monoclinic Cs₄H₄TeSSe₂ in Cm by PBEsol → mean distance from S to its nearest neighbour 1.363 Å, mean distance from Te to its nearest neighbour 1.679 Å
MgV2S6 in C2/m by r2SCAN → mean distance from S to its nearest neighbour 2.175 Å
monoclinic Ba₃SrHf₂Se₆S₂ in C2 by r2SCAN → mean distance from S to its nearest neighbour 2.369 Å, mean distance from Se to its nearest neighbour 2.515 Å
triclinic Li₂V₂Se₅S in P1 by HSE06 → mean distance from S to its nearest neighbour 2.032 Å
Sb3GaS4Te2 in Cm by rVV10 → mean distance from S to its nearest neighbour 2.447 Å
triclinic Al₂Si₂S₃O₃ in P1 by HSE06 → mean distance from S to its nearest neighbour 2.147 Å
monoclinic ZrTiSe₂S₄ in Pm by r2SCAN+D3(BJ) → mean distance from S to its nearest neighbour 2.205 Å, mean distance from Se to its nearest neighbour 2.451 Å
NaTlSeS2 in Cc by PBEsol → mean distance from S to its nearest neighbour 2.089 Å, mean distance from Se to its nearest neighbour 2.286 Å
monoclinic SnTaNbS₆ in Cm by r2SCAN → mean distance from S to its nearest neighbour 2.332 Å
CsAlC2S3O3 in P1 by HSE06 → mean distance from S to its nearest neighbour 1.740 Å
triclinic LiSe₃S₅ in P1 by rVV10 → mean distance from S to its nearest neighbour 2.025 Å
orthorhombic PbSeS in Pmn2₁ by HSE06 → mean distance from S to its nearest neighbour 2.218 Å
monoclinic Ba₂CaB₂SeS₅ in Cm by HSE06 → mean distance from S to its nearest neighbour 1.813 Å, mean distance from Se to its nearest neighbour 1.948 Å
monoclinic InGaTe₂S in Cm by r2SCAN+D3(BJ) → mean distance from S to its nearest neighbour 2.364 Å, mean distance from Te to its nearest neighbour 2.604 Å
monoclinic BaSr₂NiS₄ in C2/c by PBEsol (remark: not the ground state) → mean distance from S to its nearest neighbour 2.355 Å
monoclinic AgHgPS₄ in Pc by r2SCAN → mean distance from S to its nearest neighbour 2.059 Å